Task: estimate the DFT-r2SCAN result for TaWMoP3 (Amm2).
Answer: electronic DOS in a window of about ±0.4 eV centered on the Fermi energy 0.390 states/eV per atom

Task: estimate the rVV10 result for an As_{S} center (next to 3 W) in ordered W0.5Mo0.5S2 (P-6m2) (1 in 16).
Answer: unit-cell edge length a 3.234 Å, lattice constant c 12.33 Å, ⟨dNN⟩ (dopant site, 3-fold coordination) 2.570 Å and lattice volume change on a per-atom basis 0.263 %

Q: What does DFT-PBEsol give for the (111) surface of L12 La3In (Pm-3m) (14.7 Å film) (remark: doubtful: it includes the strain energy of another functional's geometry)?
A: The surface energy per unit area is 0.95 J/m².

Q: What does DFT-PBE give for ordered Cd0.25Hg0.75S (P-43m)?
A: The atomic volume is 26.8 Å³/atom.

Task: estimate the PBEsol+D3 result for an Au_{Zn} center in ZnSnAs2 (P-4m2) (1 in 8) (remark: doubtful: it includes the strain energy of another functional's geometry).
Answer: substitutional energy 1.11 eV

Task: estimate the DFT-PBE result for the (111) surface plane of Au (9.4 Å film).
Answer: workfunction 5.12 eV
In the lab, it shows a work function of 5.3 eV (single crystal, (111) face).

Q: What does DFT-r2SCAN give for a neutral Si_{Sn} center in Sn2GeSiO8 (C2) (24-atom cell)?
A: The average outward displacement of the defect's nearest neighbors is -0.320 Å and the greatest distance moved by any host atom is 0.373 Å.

Task: estimate the optB88-vdW result for a B_{C} center in Fe3C (Pnma) (12.5% B).
Answer: electronic DOS in a window of about ±0.4 eV centered on the Fermi energy 0.959 states/eV per atom, DOS spin polarization near EF -5.20 %, M_tot per cell 39.54 Bohr magnetons and max. atomic spin moment ms 1.906 Bohr magnetons